We ran r2SCAN+rVV10//rev-vdW-DF2 on the reaction Al(C2H5)F* → AlF* + C2H5* on Al-terminated RuAl(100) (remark: this method puts whole depositions too far uphill) and found that its reaction energy E_rxn, non-interacting separate adsorbates is 0.71 eV.
We ran binary-encounter-Bethe (BEB) theory on Hartree-Fock orbitals with an ωB97M-V threshold on gaseous Mo(PhEt)2 (name: bis(ethylbenzene)molybdenum) (remark: not checked against measurements; Hartree-Fock's electronic state may differ from DFT's) and found that its ionization rate constant Kiz for Maxwellian electrons at Te = 2 eV is 8.2e-15 m³/s, its ionization rate constant Kiz for Maxwellian electrons at Te = 3 eV is 3e-14 m³/s, its ionization rate constant Kiz for Maxwellian electrons at Te = 5 eV is 1.1e-13 m³/s and its ionization rate constant Kiz for Maxwellian electrons at Te = 10 eV is 3.9e-13 m³/s.